Computed values

Calculations on chlorine trapped by the tantalum vacancy in tantalum disilicide (TaSi2) (No. 180) (Cl next to 5 Si and 1 Ta) with RPBE on rescaled r2SCAN geometries (remark: not checked against measurements) yield an interstitial Cl–vacancy binding energy without zero-point correction (positive = attractive) of 3.93 eV and a vacancy trap binding energy for the chlorine interstitial (attraction positive, r2SCAN ZPVE included) of 3.95 eV.
With r2SCAN, we obtain for chlorine trapped by the niobium vacancy in diniobium nitride (Nb2N) (No. 162) (Cl next to 5 Nb and 4 N) (remark: not checked against measurements; the lowest interstitial has a host atom off its site, which may take a high barrier to reach; in the undisturbed crystal it would dissolve less, bind to vacancies more strongly and perhaps move faster) an interstitial Cl–vacancy binding energy without zero-point correction (positive = attractive) of 3.79 eV and an interstitial Cl–vacancy binding energy including zero-point energy (positive = attractive) of 3.81 eV.
With RPBE on rescaled r2SCAN geometries, we obtain for chlorine trapped by the silicon vacancy in molybdenum disilicide (MoSi2) (No. 139) (Cl next to 5 Mo and 9 Si) (remark: not checked against measurements) an interstitial Cl–vacancy binding energy without zero-point correction (positive = attractive) of 6.35 eV and a vacancy trap binding energy for the chlorine interstitial (attraction positive, r2SCAN ZPVE included) of 6.38 eV.